Calculated properties

Q: What does PBEsol on r²SCAN geometries give for glide on (001) with slip vector 1/2[110] in CdSe [F-43m] (d = 1.53 Å between the atomic planes on either side of the cut) (remark: not checked against measurements)?
A: The γ$_{us}$ (normal and lateral relaxation) is 992 mJ/m².

Q: What does LDA on r²SCAN geometries give for glide on (110) with slip vector 1/2[1-10] in CoSi$_{2}$ [Fm-3m] (d = 1.88 Å between the atomic planes on either side of the cut) (remark: not checked against measurements)?
A: The γ$_{us}$ (normal and lateral relaxation) is 1269 mJ/m².

Q: What does r2SCAN give for glide on (001) with slip vector 1/2[110] in HfN [Fm-3m] (remark: not checked against measurements)?
A: The γ$_{us}$ (normal and lateral relaxation) is 2549 mJ/m² and the fractional slip displacement at the energy maximum, with lateral as well as normal relaxation is 0.5.

Task: estimate the LDA on r²SCAN geometries result for glide on (111) with slip vector 1/2[1-10] in SiC [F-43m] (shuffle plane, 2% in-plane biaxial tension) (remark: not checked against measurements).
Answer: γ$_{usf}$ with in-plane atomic positions held fixed and relaxation along the plane normal 3898 mJ/m²

Task: estimate the HSE06 on r²SCAN geometries result for glide on (111) with slip vector 1/2[1-10] in CdTe [F-43m] (on the shuffle plane, hole density n$_{h}$ = 2×10²⁰ /cm³ (free carriers)) (remark: not checked against measurements).
Answer: γ$_{usf}$ with in-plane atomic positions held fixed and relaxation along the plane normal 503 mJ/m²

Task: estimate the PBEsol on r²SCAN geometries result for [100](001) slip in CoSi [P2$_{1}$3] (d = 1.28 Å between the atomic planes on either side of the cut) (remark: not checked against measurements).
Answer: γ$_{usf}$ with in-plane atomic positions held fixed and relaxation along the plane normal 2384 mJ/m²

Task: estimate the LDA on r²SCAN geometries result for glide on (111) with slip vector 1/2[1-10] in Si [Fd-3m] (shuffle set, 3% tensile strain normal to the slip plane, including work against the constant normal stress) (remark: not checked against measurements).
Answer: γ$_{usf}$ with in-plane atomic positions held fixed and relaxation along the plane normal 1556 mJ/m²

Q: What does r2SCAN give for glide on (111) with slip vector 1/2[1-10] in GaP [F-43m] (glide set) (remark: not checked against measurements)?
A: The γ$_{usf}$ with in-plane atomic positions held fixed and relaxation along the plane normal is 4154 mJ/m², the fraction of the full slip at which the generalized stacking fault energy peaks, relaxed only along the normal is 0.5 and the ideal shear strength (atoms relaxed only normal to the slip plane) is 40.36 GPa.

Task: estimate the LDA on r²SCAN geometries result for glide on (111) with slip vector 1/2[1-10] in AlSb [F-43m] (on the shuffle plane, hole density n$_{h}$ = 2×10²⁰ /cm³ (free carriers)) (remark: not checked against measurements).
Answer: γ$_{usf}$ with in-plane atomic positions held fixed and relaxation along the plane normal 839 mJ/m²

Task: estimate the PBEsol on r²SCAN geometries result for glide on (111) with slip vector 1/6[11-2] in Pd [Fm-3m] (2% biaxial tensile strain in the plane) (remark: not checked against measurements).
Answer: γ$_{usf}$ with in-plane atomic positions held fixed and relaxation along the plane normal 289 mJ/m² and generalized stacking fault energy (GSFE) at the end of the slip path, relaxed only normal to the fault plane 183 mJ/m²

Task: estimate the LDA on r²SCAN geometries result for [010](-201) slip in Ga$_{2}$O$_{3}$ [C2/m] (interplanar spacing at the slip plane 1.07 Å, lattice parameters b < c < a) (remark: not checked against measurements).
Answer: γ$_{usf}$ with in-plane atomic positions held fixed and relaxation along the plane normal 1268 mJ/m²

Q: What does LDA on r²SCAN geometries give for glide on (110) with slip vector 1/2[1-10] in C [Fd-3m] (remark: not checked against measurements)?
A: The γ$_{usf}$ with in-plane atomic positions held fixed and relaxation along the plane normal is 14139 mJ/m².